DFT results

We ran r2SCAN on mawsonite (Cu6Fe2SnS8) and found that its √⟨u_c²⟩ of Cu at 298 K is 0.122 Å, its rms thermal displacement of Cu atoms normal to the c axis at 298 K is 0.118 Å, its √⟨u_c²⟩ of Fe at 298 K is 0.074 Å, its rms thermal displacement of Fe atoms normal to the c axis at 298 K is 0.094 Å, its √⟨u_c²⟩ of Sn at 298 K is 0.093 Å and its rms thermal displacement of Sn atoms normal to the c axis at 298 K is 0.090 Å.
When Sb3O2F5 (P2/c) is calculated with r2SCAN+rVV10, the ΔE_hull is 0.0 meV/atom, the cohesive energy Ec is 4.03 eV atom⁻¹, the density is 5.01 g/cm³ and the SOC-corrected formation energy is -2.166 eV atom⁻¹.
When Cd2SeS (P-4m2) is calculated with r2SCAN+rVV10, the lattice vibrational free energy at 50 K is 26 meV/atom, the lattice vibrational free energy at 100 K is 20 meV/atom, the lattice vibrational free energy at 200 K is -5 meV/atom, the lattice vibrational free energy at 298 K is -41 meV/atom, the lattice vibrational free energy at 600 K is -195 meV/atom and the lattice vibrational free energy at 1000 K is -459 meV/atom.
When p-type transport in stannite CuZn2GaSe4 (I-42m) is calculated with r2SCAN with spin–orbit coupling (remark: The undoped crystal's own electrons and holes change the coefficient by 10 μV/K or more up to 10¹⁸ per cm³ at 900 K, and the second set's often at heavier doping and lower temperature too. Those values hang on the gap, and on giving electrons and holes the same relaxation time. r2SCAN usually makes a gap too narrow. HSE06 gives these bands a gap of 1.73 eV), the thermopower at 600 K for a doping level of 1e+18 cm⁻³ is 660 μV/K, the thermopower at 600 K for a doping level of 1e+19 cm⁻³ is 464 μV/K, the thermopower at 600 K for a doping level of 1e+20 cm⁻³ is 278 μV/K and the thermopower at 600 K for a doping level of 1e+21 cm⁻³ is 132 μV/K.